Within TASK, Sc substituting for Gd (site 1 of 3) in monoclinic Gd2O3 (space group C2/m) (8.33% Sc) is found to have a net spin moment of the cell of 77 μB and a largest spin moment on one atom of 6.750 μB.

Within r²SCAN+SOC, the Ta_Hf defect in HfN5Ti4 (space group I4/mmm) (substitution level 1/5) (remark: doubtful: it includes the strain energy of another functional's geometry) is found to have a substitution energy of 1.4 eV.

A sheet of GeI2La2 (space group R-3m) (layer count 2) was studied in DFT (LDA), where its electron affinity equals 4.9 eV.

the CoTa (010) surface (space group Cmcm) (d_slab = 8.3 Å) was studied in HISS, where its work function equals 3.8 eV.

Within DFT-HSE06, the Ga2In3PSb4 (11-20) surface (space group R3m) (d_slab = 4.4 Å) is found to have an ionization energy of 5.4 eV.

the F5NaORb2Zr (100) surface (space group I4mm) (d_slab = 9.2 Å) was studied in DFT-HSE06, where its calculated smallest direct gap equals 5.727 eV.

Within HISS, a (100) film of As2BaNiTi (ca. 12 Å thick, outermost titanium exchanged for tantalum) (remark: doubtful: the run may have ended in a false, metastable or unconverged electronic or spin state) is found to have a net magnetic moment of 0.1 μB/atom.

The (101) surface of MoIr5Al4 (space group P4/mmm) (8.6 Å film) was studied in DFT-PBEsol, where its calculated band gap equals 0.0 eV.

Within DFT-HSE06, the Zr_Ti defect in Ir2Sn3Ti3 (space group P-62m) (substitution level 1/9) is found to have a density of states within about 0.4 eV of the Fermi level of 0.528 states/eV per atom.

Within DFT-HSE06, the (110) surface of Ir3Co4Pt (space group P4mm) (5.6 Å film) is found to have a work function of 4.9 eV.

the Au3Pd2Sn2 (001) surface (space group C2/m) (d_slab = 7.7 Å) was studied in vdW-DF3-opt2, where its work function equals 4.7 eV.

Within TM, Au6Ba2InTl5 (space group Pm) is found to have a density of states within about 0.4 eV of the Fermi level of 0.404 states/eV per atom.

MnNiCu2 (space group I-4m2) was studied in DFT-PBEsol, where its elastic constant C12 equals 145.2 GPa, its elastic constant C13 equals 142.3 GPa, its elastic constant C33 equals 235.8 GPa, its elastic constant C44 equals 110.5 GPa, its largest spin moment on one atom equals 3.361 μB and its Poisson's ratio (Hill average) equals 0.305.

Within DFT-r2SCAN, the (100) surface of TiWCu (space group P4/nmm) (7.8 Å film) is found to have a surface energy of 2.9 J/m2.

The Si_Sb defect in Sb2TiV5 (space group P-4m2) (substitution level 1/8) was studied in DFT-r2SCAN, where its substitution energy equals -0.6 eV.

Within DFT-r2SCAN, Cu3O5Sr2 (space group Cmmm) is found to have a formation energy of -1.7 eV/atom.

Within DFT-HSE06, the IrMgZn (110) surface (space group I4mm) (d_slab = 8.9 Å) (remark: doubtful: it includes the strain energy of another functional's geometry) is found to have a surface energy of 1.7 J/m2.

The I_Se defect in CdMg2Se4Zn (space group I-42m) (substitution level 1/16) was studied in TASK, where its calculated widest gap near the Fermi level equals 3.142 eV and its calculated gap between filled and empty levels equals 0.000 eV.

Au2Sb (space group P63/mmc) was studied in r²SCAN+D3(BJ), where its density of states within about 0.4 eV of the Fermi level equals 0.359 states/eV per atom.

The S_C defect in CGaV2 (space group P63/mmc) (substitution level 1/8) was studied in DFT-PBEsol, where its density of states within about 0.4 eV of the Fermi level equals 0.611 states/eV per atom.

LaO6Sc3 (space group R3) was studied in r²SCAN-L (remark: doubtful: the cell isn't fully relaxed), where its calculated band gap equals 4.4 eV.

Within DFT-r2SCAN, the V_Ti^0 defect (site 1 of 2) in C5FTi6 (space group C2/m) (supercell of 36 atoms) is found to have a density of states within about 0.4 eV of the Fermi level of 0.253 states/eV per atom.

The Ag_Pd defect (site 1 of 2) in TiAl3-type InPd3 (space group I4/mmm) (substitution level 1/24) was studied in DFT-PBEsol, where its density of states within about 0.4 eV of the Fermi level equals 0.506 states/eV per atom.

Within PET-OMAD-S (machine-learned potential), the As_Se defect (site 2 of 3) in Pb7S4Se3 (space group P1) (substitution level 1/6) is found to have a substitution energy of 1.2 eV.